Computed values

With r²SCAN with HSE06 band edges, we obtain for Zr substituting for Y (Zr_Y) in Y4N2S3 (#58) (at (x, y, z) = (0.21, 0.44, 0), Wyckoff 4g) (remark: further charges may be stable) an unpaired-spin count for q = +1 of 0.00 and an unpaired-spin count for q = 0 of 1. With r²SCAN+rVV10 with HSE06 band edges, we obtain for Sn substituting for In (Sn_In) in Na3Tm2InSe6 (#12) an unpaired-spin count for q = +1 of 0.00, an unpaired-spin count for q = 0 of 1 and an unpaired-spin count for q = -1 of 0.00. Calculations on O vacancy in scheelite SrWO4 (I41/a) with r²SCAN with HSE06 band edges (remark: further charges may be stable) yield an unpaired-spin count for q = +2 of 0.00, an unpaired-spin count for q = +1 of 1 and an unpaired-spin count for q = 0 of 0.00. Calculations on O substituting for As (O_As) in chalcopyrite GaAlAs2 with r²SCAN with HSE06 band edges yield an unpaired-spin count for q = +1 of 0.00, an unpaired-spin count for q = -1 of 0.00 and an unpaired-spin count for q = -2 of 1. With r²SCAN with HSE06 band edges, we obtain for an O-site vacancy (V_O) in Y4Zr3O12 (#2) (atomic position 2i: 0.17, 0.43, 0.57) (remark: further charges may be stable) an unpaired-spin count for q = +2 of 0.00, an unpaired-spin count for q = +1 of 1, an unpaired-spin count for q = 0 of 0.00, an unpaired-spin count for q = -1 of 1 and an unpaired-spin count for q = -2 of 0.00. With r²SCAN+rVV10 with HSE06 band edges, we obtain for Ba substituting for Cs (Ba_Cs) in cubic caesium potassium antimonide (remark: further charges may be stable) an unpaired-spin count for q = +1 of 0.00 and an unpaired-spin count for q = 0 of 1. With r²SCAN+rVV10 with HSE06 band edges, we obtain for Mg substituting for In (Mg_In) in Sr3In2P4 (#58) (remark: further charges may be stable) an unpaired-spin count for q = 0 of 1 and an unpaired-spin count for q = -1 of 0.00. Calculations on Cl substituting for S (Cl_S) in germanium disulphide (GeS2) (#137) with r²SCAN+rVV10 with HSE06 band edges yield an unpaired-spin count for q = +1 of 0.00, an unpaired-spin count for q = 0 of 1 and an unpaired-spin count for q = -1 of 0.00. With r²SCAN with HSE06 band edges, we obtain for O substituting for P (O_P) in chalcopyrite MgSnP2 an unpaired-spin count for q = +1 of 0.00, an unpaired-spin count for q = 0 of 1 and an unpaired-spin count for q = -1 of 0.00. Calculations on C substituting for Sb (C_Sb) in Ti2Pd2AlSb (#122) with r²SCAN with HSE06 band edges yield an unpaired-spin count for q = 0 of 1 and an unpaired-spin count for q = -1 of 0.00. With r²SCAN with HSE06 band edges, we obtain for Zn vacancy in BaZnO2 (P3121) (remark: further charges may be stable) an unpaired-spin count for q = +2 of 0.00, an unpaired-spin count for q = +1 of 1, an unpaired-spin count for q = 0 of 2, an unpaired-spin count for q = -1 of 1 and an unpaired-spin count for q = -2 of 0.00. Calculations on Mo on V's site in scheelite-type YVO4 (I41/a) with r²SCAN with HSE06 band edges yield an unpaired-spin count for q = +1 of 0.00 and an unpaired-spin count for q = 0 of 1.